Simulation summary

Crystal; System; Method; Shortest N–W interatomic distance [Å]; Bader partial charge on the N solute [e]; Dilation normal to the GB plane relative to the clean GB [Å]
N solute at the Σ5 (210)[001] STGB in bcc W; interstitial, 1.11 solute atoms per nm²; DFT-r2SCAN; 2.02; -1.58; 0.05